Computed values

bare Pt(111), Cl atom (bonded to 3 Pt of the surface) of the adsorbed product of the step AlCl3 → AlCl2* + Cl*, coverage 0.94 per nm² | r²SCAN+rVV10 (remark: the program warned about the relaxation's electronic state; the product may have lower forms) | shortest bond length Cl-Pt (to the surface) 2.43 Å | longest bond length Cl-Pt (to the surface) 2.48 Å | height above the adsorbate-free surface's top heavy atom 1.7 Å